Relaxed structures from a DFT study of an O vacancy holding one H in amorphous Sn-Zn oxide (Sn:Zn = 2:1)

They can include metastable forms and reference structures, such as a clean host or a free molecule. Learned potentials proposed many of the starting structures, and made any amorphous part.

A periodic cell (HO94Sn38Zn19, charge +1), relaxed in HSE06:
152
Lattice="12.3994 0 0 0 12.3994 0 0 0 12.3994" pbc="T T T"
O 6.481 1.292 0.064
O 1.518 5.821 0.111
O 1.106 8.998 0.057
O 7.718 8.444 0.22
Sn 5.114 12.23 0.192
O 8.442 5.877 0.321
Zn 9.607 7.579 0.276
O 10.928 11.238 0.267
O 3.568 10.769 0.615
O 10.595 3.881 0.664
O 3.387 1.064 0.806
Zn 0.433 7.228 0.759
O 3.657 4.042 0.958
O 1.067 3.27 1.103
O 11.135 8.118 1.176
O 8.309 10.868 1.246
Sn 11.997 9.898 1.349
O 1.147 11.315 1.42
O 8.866 1.478 1.481
O 7.001 3.867 1.512
O 5.902 6.366 1.518
O 11.53 1.476 1.672
O 3.258 8.278 1.702
Sn 9.891 12.15 1.781
Zn 6.909 1.872 1.927
Sn 2.068 5.062 1.891
Zn 7.525 9.191 2.112
O 5.445 12.236 2.198
Zn 9.988 2.972 2.296
Sn 5.214 4.392 2.281
Sn 7.964 5.511 2.338
Sn 2.512 10.055 2.288
O 5.516 9.319 2.531
O 0.799 6.403 2.651
Zn 3.795 1.082 2.77
O 10.721 10.611 2.827
Sn 0.63 2.26 2.877
O 8.188 7.445 2.871
O 0.803 9.21 2.946
O 5.206 2.498 3.035
O 3.786 5.665 2.974
Sn 4.559 7.569 3.096
O 9.499 4.608 3.195
O 1.785 0.763 3.347
O 1.939 3.723 3.455
O 9.319 0.13 3.679
O 6.491 5.169 3.732
Sn 5.599 10.895 3.769
O 3.381 11.059 3.772
O 7.606 9.981 3.974
O 11.63 2.632 4.162
Sn 0.902 7.597 4.254
O 2.982 7.968 4.396
O 7.566 2.695 4.546
Sn 9.462 10.753 4.539
O 6.404 0.063 4.678
Zn 10.31 5.465 4.746
O 5.736 7.633 4.725
Sn 7.786 7.931 4.829
O 3.818 1.262 4.941
Zn 8.841 1.414 5.02
Sn 5.709 1.908 5.03
Sn 2.316 0.026 5.13
O 9.624 8.819 5.056
O 11.483 6.986 5.225
Zn 2.415 4.23 5.258
O 8.532 6.138 5.35
Sn 7.253 4.581 5.509
O 1.422 6.09 5.582
O 5.254 10.443 5.75
O 0.652 8.91 5.811
O 5.531 3.631 5.965
Zn 3.246 6.875 6.008
O 10.964 10.862 5.975
O 0.659 0.609 6.227
O 10.304 1.357 6.249
Sn 11.933 2.472 6.166
O 11.213 4.42 6.213
O 8.463 11.759 6.178
Sn 11.119 8.787 6.414
O 1.387 3.169 6.51
O 3.565 5.133 6.48
Zn 5.287 8.622 6.486
O 7.231 8.733 6.591
O 2.481 11.279 6.684
Sn 6.367 11.71 6.801
O 6.326 1.277 6.9
Zn 2.168 9.371 6.949
O 8.378 3.865 7.019
Sn 0.012 5.789 6.959
O 6.463 5.8 7.112
O 3.624 8.175 7.429
Sn 10.062 12.104 7.355
Sn 4.9 4.539 7.758
O 11.58 7.363 7.901
Zn 7.46 2.364 7.985
O 9.883 9.4 7.966
Sn 1.045 11.969 8.032
O 11.985 2.454 8.283
O 3.737 2.914 8.252
O 4.817 11.891 8.305
Sn 7.952 5.306 8.432
O 7.383 10.996 8.412
O 0.988 5.06 8.51
O 8.725 7.155 8.544
Sn 7.742 8.985 8.462
O 1.132 10.005 8.47
O 9.09 1.196 8.606
Sn 1.639 3.116 8.551
O 11.514 12.004 8.694
O 2.109 1.055 8.856
O 6.499 3.875 8.924
O 5.756 8.835 9.002
Sn 4.252 1.164 9.263
O 9.602 4.579 9.312
O 4.513 5.824 9.275
Sn 10.374 2.557 9.504
Sn 4.02 7.718 9.47
Sn 10.371 7.993 9.487
Zn 7.615 0.099 9.608
O 6.287 1.447 9.706
Zn 4.923 10.578 9.764
H 5.955 5.931 9.93
O 1.984 7.402 9.915
O 6.904 6.085 10.274
O 8.659 9.143 10.283
O 11.592 9.173 10.429
Sn 1.194 9.251 10.378
O 3.349 9.473 10.367
O 1.911 3.707 10.505
Zn 1.541 5.612 10.498
O 11.54 3.78 10.727
O 0.955 11.268 10.77
Zn 11.351 11.72 10.762
O 4.263 2.453 10.867
O 3.851 12.252 10.906
O 10.877 1.254 11.05
O 8.754 2.967 10.973
O 8.765 11.991 11.036
Sn 6.253 3.139 11.064
O 10.352 6.67 11.053
Sn 9.808 4.746 11.409
O 4.865 7.562 11.445
O 6.08 10.8 11.49
O 1.221 1.421 11.774
Sn 7.997 10.328 11.759
Zn 8.6 1.32 11.948
Sn 2.752 2.757 12.076
Sn 6.579 6.845 12.091
Sn 2.11 12.046 12.151
Sn 11.913 2.495 12.269
Zn 3.762 8.878 12.291

A periodic cell (HO94Sn38Zn19, charge +1), relaxed in r2SCAN:
152
Lattice="12.3994 0 0 0 12.3994 0 0 0 12.3994" pbc="T T T"
O 6.456 1.332 0.012
O 1.475 5.841 0.076
O 1.065 9.01 0.072
O 7.7 8.423 0.224
Sn 5.109 12.236 0.181
Zn 9.621 7.604 0.309
O 10.923 11.271 0.268
O 8.558 5.932 0.503
O 10.448 3.868 0.602
O 3.582 10.762 0.584
Zn 0.372 7.224 0.729
O 3.369 1.082 0.801
O 3.644 4.082 0.919
O 1.031 3.31 1.1
O 11.122 8.135 1.234
O 8.288 10.868 1.264
O 8.825 1.48 1.442
Sn 11.987 9.925 1.361
O 1.151 11.335 1.417
O 7.021 3.871 1.472
O 5.876 6.371 1.493
O 3.279 8.238 1.618
O 11.484 1.514 1.669
Sn 9.871 12.17 1.792
Zn 6.894 1.858 1.886
Sn 2.051 5.084 1.876
Zn 7.526 9.171 2.106
Sn 5.219 4.406 2.243
Sn 2.528 10.025 2.238
O 5.476 12.273 2.183
Zn 9.948 2.97 2.268
Sn 8.009 5.499 2.4
O 5.511 9.328 2.481
O 0.758 6.413 2.629
Zn 3.768 1.098 2.765
O 10.715 10.639 2.849
Sn 0.606 2.272 2.878
O 8.186 7.456 2.907
O 0.808 9.229 2.943
O 5.211 2.498 2.997
O 3.774 5.651 2.997
Sn 4.59 7.551 3.038
O 1.765 0.761 3.333
O 9.518 4.553 3.274
O 1.938 3.727 3.454
O 9.287 0.174 3.691
O 6.489 5.176 3.729
Sn 5.592 10.899 3.748
O 3.387 11.064 3.725
O 7.588 9.989 3.966
O 11.598 2.616 4.178
Sn 0.889 7.608 4.236
O 2.988 7.986 4.345
O 7.574 2.715 4.556
Sn 9.437 10.784 4.553
O 6.414 0.058 4.68
O 5.717 7.629 4.723
Zn 10.306 5.442 4.797
Sn 7.78 7.947 4.842
O 3.812 1.252 4.91
Zn 8.909 1.504 5.019
Sn 5.709 1.907 4.995
O 9.619 8.84 5.072
Sn 2.308 12.396 5.114
Zn 2.414 4.254 5.242
O 11.463 6.983 5.26
O 8.525 6.144 5.388
Sn 7.247 4.594 5.521
O 1.421 6.097 5.55
O 5.2 10.452 5.736
O 0.656 8.927 5.796
O 5.467 3.672 5.871
Zn 3.282 6.873 5.911
O 10.978 10.896 5.97
O 0.665 0.607 6.235
Sn 11.945 2.456 6.168
O 8.433 11.737 6.204
O 10.294 1.353 6.298
O 11.194 4.409 6.252
Sn 11.12 8.828 6.43
O 1.395 3.194 6.498
Zn 5.252 8.633 6.457
O 3.491 5.164 6.555
O 7.19 8.783 6.574
O 2.483 11.256 6.689
Sn 6.336 11.724 6.791
O 6.26 1.313 6.905
Zn 2.16 9.352 6.947
Sn 12.395 5.824 6.951
O 8.28 3.857 7.078
O 6.392 5.819 7.174
O 3.609 8.136 7.421
Sn 10.031 12.062 7.399
Sn 4.896 4.46 7.691
O 11.591 7.425 7.929
Zn 7.427 2.342 8.027
O 9.862 9.496 7.977
Sn 1.044 11.964 8.057
O 3.725 2.885 8.205
O 12.023 2.426 8.282
O 4.779 11.873 8.291
Sn 7.739 9.006 8.438
O 7.32 11.005 8.444
Sn 1.632 3.134 8.542
O 0.942 5.087 8.525
Sn 7.902 5.33 8.521
O 8.734 7.184 8.458
O 1.123 9.977 8.469
O 9.065 1.193 8.63
O 11.507 12.022 8.732
O 2.106 1.063 8.877
O 6.4 3.901 9
O 5.739 8.802 8.988
O 9.636 4.543 9.234
Sn 4.24 1.163 9.253
O 4.214 5.727 9.268
Sn 10.387 2.599 9.445
Sn 3.981 7.77 9.454
Sn 10.348 8.02 9.514
Zn 7.616 0.087 9.645
O 6.296 1.439 9.68
Zn 4.949 10.59 9.752
O 1.954 7.427 9.917
H 4.498 5.383 10.128
O 8.623 9.109 10.278
Sn 1.162 9.272 10.405
O 11.539 9.273 10.445
O 3.376 9.489 10.413
O 1.915 3.749 10.488
Zn 1.401 5.634 10.478
O 7.609 5.779 10.557
O 11.496 3.827 10.711
O 0.944 11.302 10.738
Zn 11.284 11.687 10.749
O 4.279 2.512 10.842
O 3.845 12.276 10.895
O 8.541 2.994 10.958
O 8.803 11.942 11.021
O 10.777 1.296 11.063
Sn 6.318 3.09 11.078
O 10.408 6.702 11.072
O 4.926 7.433 11.345
Sn 9.617 4.822 11.35
O 6.07 10.786 11.476
O 1.177 1.453 11.759
Sn 7.992 10.297 11.774
Zn 8.787 1.319 11.889
Sn 6.672 6.723 12.035
Sn 2.736 2.774 12.057
Sn 2.088 12.073 12.142
Sn 11.867 2.567 12.256
Zn 3.919 8.856 12.27

A periodic cell (HO94Sn38Zn19, charge +1), relaxed in HSE06:
152
Lattice="12.3994 0 0 0 12.3994 0 0 0 12.3994" pbc="T T T"
O 6.436 1.297 0.023
O 1.508 5.86 0.095
O 1.071 9.028 0.084
O 7.704 8.417 0.204
Sn 5.091 12.227 0.185
Zn 9.64 7.585 0.304
O 10.922 11.279 0.29
O 8.557 5.927 0.513
O 10.442 3.88 0.566
O 3.566 10.765 0.595
O 3.362 1.075 0.798
Zn 0.414 7.251 0.767
O 3.649 4.056 0.935
O 1.043 3.329 1.086
O 11.135 8.152 1.222
O 8.278 10.837 1.245
O 8.841 1.45 1.429
Sn 11.987 9.934 1.374
O 1.149 11.333 1.436
O 7.041 3.867 1.517
O 5.899 6.347 1.473
O 3.293 8.259 1.641
O 11.5 1.576 1.668
Sn 9.823 12.124 1.789
Zn 6.895 1.868 1.86
Sn 2.071 5.086 1.872
Zn 7.509 9.155 2.103
Zn 9.951 2.983 2.225
Sn 5.234 4.408 2.237
Sn 2.519 10.03 2.239
O 5.443 12.244 2.187
Sn 8.002 5.502 2.409
O 5.506 9.316 2.52
O 0.798 6.416 2.647
Zn 3.784 1.103 2.757
Sn 0.615 2.294 2.865
O 8.165 7.451 2.914
O 0.812 9.221 2.948
O 10.695 10.627 2.85
O 5.216 2.507 3.001
O 3.794 5.663 2.962
Sn 4.567 7.557 3.073
O 9.52 4.56 3.249
O 1.774 0.794 3.33
O 1.935 3.746 3.443
O 9.272 0.145 3.684
O 6.483 5.175 3.735
O 3.371 11.048 3.733
Sn 5.586 10.9 3.757
O 7.583 9.988 3.97
O 11.651 2.631 4.192
Sn 0.884 7.607 4.252
O 2.974 7.965 4.365
O 7.568 2.723 4.571
Sn 9.422 10.772 4.563
O 6.41 0.058 4.673
O 5.71 7.631 4.731
Zn 10.303 5.447 4.785
Sn 7.766 7.942 4.841
O 3.828 1.238 4.907
Zn 8.895 1.488 4.998
Sn 5.717 1.905 4.989
Sn 2.309 0.013 5.091
O 9.6 8.834 5.071
Zn 2.388 4.254 5.248
O 11.463 6.992 5.23
O 8.508 6.138 5.363
Sn 7.231 4.596 5.53
O 1.405 6.107 5.582
O 5.224 10.462 5.742
O 0.636 8.913 5.819
O 5.475 3.651 5.885
Zn 3.256 6.877 5.961
O 10.951 10.877 5.975
O 0.671 0.62 6.218
Sn 11.952 2.471 6.17
O 11.205 4.418 6.243
O 8.445 11.745 6.214
O 10.306 1.37 6.26
Sn 11.097 8.801 6.416
O 1.391 3.193 6.521
O 3.51 5.151 6.528
Zn 5.26 8.645 6.475
O 7.2 8.765 6.576
O 2.459 11.266 6.649
Sn 6.341 11.733 6.793
O 6.28 1.304 6.888
Sn 12.39 5.811 6.965
Zn 2.148 9.365 6.954
O 8.27 3.869 7.079
O 6.39 5.805 7.166
O 3.608 8.15 7.435
Sn 10.057 12.115 7.366
Sn 4.888 4.453 7.684
O 11.562 7.39 7.904
Zn 7.408 2.356 8.033
O 9.862 9.429 7.968
Sn 1.052 11.98 8.018
O 3.711 2.892 8.229
O 11.999 2.438 8.281
O 4.776 11.897 8.294
Sn 7.743 9.007 8.434
O 7.305 10.999 8.431
O 0.952 5.08 8.523
Sn 7.886 5.32 8.526
O 8.695 7.174 8.49
O 1.2 10.031 8.511
O 9.087 1.192 8.61
Sn 1.618 3.131 8.558
O 11.523 12.002 8.691
O 2.092 1.061 8.869
O 6.382 3.91 8.977
O 5.739 8.806 8.976
O 9.633 4.557 9.219
Sn 4.227 1.165 9.268
O 4.236 5.75 9.256
Sn 10.367 2.611 9.461
Sn 3.997 7.78 9.462
Sn 10.339 7.998 9.496
Zn 7.617 0.1 9.622
O 6.28 1.45 9.681
Zn 4.937 10.6 9.751
O 1.978 7.439 9.925
H 4.563 5.416 10.1
O 8.627 9.136 10.264
O 11.575 9.201 10.409
Sn 1.177 9.275 10.419
O 3.392 9.476 10.434
O 1.903 3.74 10.498
Zn 1.433 5.639 10.488
O 7.612 5.764 10.568
O 11.492 3.822 10.703
O 4.238 2.476 10.847
O 0.929 11.286 10.798
Zn 11.325 11.741 10.765
O 8.616 2.974 10.898
O 3.832 12.264 10.904
O 8.762 11.947 11.031
O 10.804 1.296 11.056
Sn 6.268 3.108 11.095
O 10.376 6.691 11.053
Sn 9.601 4.819 11.329
O 4.964 7.429 11.341
O 6.05 10.771 11.495
O 1.177 1.452 11.784
Sn 7.967 10.293 11.756
Zn 8.781 1.327 11.879
Sn 6.696 6.713 12.041
Sn 2.726 2.77 12.066
Sn 11.869 2.582 12.248
Sn 2.086 12.075 12.164
Zn 3.943 8.847 12.284
